Compound  Space group  Theory  Remark  Result
monoclinic Cl6 Fe1 K1 Y1  C2, #5  r2SCAN+U+rVV10 shifted to the HSE06 gap  -  n at 589 nm along the indicatrix axis 7° from the crystallographic c axis 1.71; refractive index at 589 nm nearly normal to the bc plane 1.74; b-axis refractive index at 589 nm 1.75
tetragonal Al3 In5 Sr2  P$\bar{4}$m2, #115  DFT (r2SCAN)  -  average volume of strontium atoms by Bader partitioning 21.6 Å³; average volume of indium atoms by Bader partitioning 30.8 Å³; average volume of aluminum atoms by Bader partitioning 22.1 Å³
K2CoCl2F2  C2/m  r2SCAN+U  -  spin splitting between the valence band edges 0.34 eV; onset of opposite-spin states above the bottom of the conduction band 1.36 eV
hexagonal Au1 Ba2 P2 Pd1  P$\bar{6}$m2, #187  r2SCAN+rVV10  -  g(E$_F$) 0.20 per eV per atom
Y2RhZn2  C2/c  DFT (r2SCAN)  -  ε″ (interband, 3 eV) 12; ε″ (interband, 5 eV) 5.2
orthorhombic Cs1 Lu1 Ni1 O3  Cmcm, #63  r2SCAN+U shifted to the HSE06 gap  -  n$_a$(589 nm) 1.93; b-axis refractive index at 589 nm 1.85; real part of the refractive index for E ∥ c at 589 nm 1.96
monoclinic Au2 Ge2 La3  C2/m, #12  DFT (r2SCAN)  -  EFG V$_{zz}$ (Ge) 9.89 ×10²¹ V/m²; quadrupole asymmetry parameter for germanium 0.71; Ge NQCC (absolute value) 46.9 MHz; highest zero-field quadrupole resonance frequency of the Ge nuclei 7.49 MHz
orthorhombic Au3 Ba2 Pt1  Pmm2, #25  DFT (r2SCAN)  metallic, and in good metals electrons carry most of the heat  bulk-to-shear modulus ratio 3.18; longitudinal sound velocity 2.77 km s⁻¹; transverse sound velocity 1.30 km s⁻¹; average sound velocity 1.47 km s⁻¹; Debye temperature 144 K; amorphous limit of the lattice thermal conductivity 0.33 W m⁻¹ K⁻¹
monoclinic Hf1 Nb1 Se4  P2/m, #10  r2SCAN+rVV10  -  enthalpy of formation -1.21 eV atom⁻¹
hexagonal Ga1 Ge1 Ti6  P$\bar{6}$m2, #187  DFT (r2SCAN)  -  Ge NQCC (absolute value) 9.18 MHz; highest zero-field quadrupole resonance frequency of the Ge nuclei 1.53 MHz
rhombohedral Co5 Ga2 Y2  R$\bar{3}$m, #166  DFT (r2SCAN)  -  magnetization 0.22 T; spin polarisation at the Fermi level -19 %
tetragonal Mg1 Pd14 V1  P4/mmm, #123  DFT (r2SCAN)  -  n(V 3d) per atom summed over filled states 3.6; mean energy of the filled vanadium 3d states measured from the Fermi level -2.05 eV; n(Pd 4d) per atom summed over filled states 9.3; mean energy of the filled palladium 4d states measured from the Fermi level -2.65 eV